Calculated properties

Calculations on the (011̄2) surface plane of Ac₂O₃ in P3̄m1 with r2SCAN yield a surface energy γ of 0.82 J/m².

With r²SCAN+rVV10, we obtain for the (011) surface plane of Cs₂CaSnI₆ in P2₁/c a surface energy γ of 0.23 J/m².

Calculations on the (118) surface of Cd3TeI4 in I-4m2 with r²SCAN+rVV10 yield a surface energy γ of 0.31 J/m².

Calculations on the (111) surface of LaPrNi8Ru2 in C222 with r2SCAN yield a surface energy γ of 1.89 J/m².

Calculations on the (101̄7) surface plane of rhombohedral perovskite LaCuO₃ with r2SCAN (remark: may be polar) yield a surface energy γ of 1.40 J/m².

With r2SCAN, we obtain for the (001) surface plane of FrScTe₂ in C2/c a surface energy γ of 0.16 J/m².

Calculations on the (401̄) surface plane of Sr₂₁Sm₂O₂₄ in P2/m with r2SCAN yield a surface energy γ of 0.64 J/m².

Calculations on the (110) surface plane of Os₄ZnAl₆Si in P2 with r2SCAN (remark: may be polar) yield a surface energy γ of 2.17 J/m².

Calculations on the (100) surface of Ga4Al2O9 in C2/m with r2SCAN yield a surface energy γ of 0.62 J/m².

With r2SCAN, we obtain for the (710) surface plane of Be₂SiS₂Br₄ in Ibam a surface energy γ of 0.03 J/m².

Calculations on the (112̄3) surface plane of Mo₃Te₄ in R3̄ with r²SCAN+rVV10 yield a surface energy γ of 0.55 J/m².

Calculations on the (111) surface of VGa2Al in I-4m2 with r²SCAN+rVV10 yield a surface energy γ of 1.82 J/m².

With r2SCAN, we obtain for the (11̄0) surface plane of Y₆HfTcSi₈O₂₈ in P1 a surface energy γ of 1.08 J/m².

Calculations on the (110) surface plane of GdBi₇In₈S₂₄ in Cm with r²SCAN+rVV10 yield a surface energy γ of 0.47 J/m².

Calculations on the (110) surface plane of ZnBeS₂ in Pna2₁ with r2SCAN yield a surface energy γ of 0.55 J/m².

Calculations on the (110) surface of GeS2 in I-4 with r²SCAN+rVV10 yield a surface energy γ of 0.32 J/m².

Calculations on the (101̄4) surface plane of Ca₄MgTe₅ in R3̄m with r²SCAN+rVV10 yield a surface energy γ of 0.66 J/m².

With r2SCAN, we obtain for the (101̄6) surface plane of ScTa₂AlB₄ in P6₃/mmc a surface energy γ of 2.89 J/m².

Calculations on the (202̄1) surface plane of Zr₃Os₃SiP₂ in P6̄2m with r2SCAN yield a surface energy γ of 2.12 J/m².

Calculations on the (111) surface plane of ordered NiGe₀.₅Si₀.₅ in Pmn2₁ (spin polarisation off) with LDA yield a surface energy γ of 1.88 J/m².

With r2SCAN, we obtain for the (102) surface plane of Hf₂Ni₂AlSb in I4̄2d (spin polarisation off) a surface energy γ of 2.07 J/m².

With r2SCAN, we obtain for the (0001) surface plane of Hf₅In₂B₈ in P6̄m2 a surface energy γ of 0.42 J/m².

Calculations on the (331) surface plane of Tm in Fm3̄m with r2SCAN yield a surface energy γ of 1.19 J/m².

With r2SCAN, we obtain for the (012̄) surface plane of (NH₄)₄KMgZn₆In₂F₂₁ in P1 a surface energy γ of 0.44 J/m².

With r2SCAN, we obtain for the (101̄0) surface plane of ScAlHf₂N₂ in P6₃/mmc a surface energy γ of 1.63 J/m².

Calculations on the (100) surface plane of Ti₈W₁₇Al₇ in Fm3̄m with r2SCAN yield a surface energy γ of 2.60 J/m².

Calculations on the (001) surface of CoGa2N3 in P-4m2 with r2SCAN yield a surface energy γ of 1.76 J/m².

Calculations on the (302) surface plane of ordered InSb₀.₅As₀.₅ in P4₁2₁2 with r²SCAN+rVV10 yield a surface energy γ of 0.49 J/m².

Calculations on the (110) surface of CuAu-I ordered InGaAs2 in P-4m2 with r2SCAN yield a surface energy γ of 0.77 J/m².

With r2SCAN, we obtain for the (0001) surface plane of NaTi₂N₃ in P3̄m1 (remark: may be polar) a surface energy γ of 2.35 J/m².

With r2SCAN, we obtain for the (311) surface plane of Y₂RuAl in Fm3̄m a surface energy γ of 1.24 J/m².

With PBEsol, we obtain for the (111̄) surface plane of SrMgCdP₂ in P2₁/m a surface energy γ of 0.56 J/m².